Calculated properties

formula & symmetry & case & theory & calculated smallest direct gap [eV] \\
\hline
Li$_4$Ti$_2$SiGeO$_{10}$ & P$\bar{4}$m2 & +1.2% equibiaxial strain in (001) & PBEsol & 3.710 \\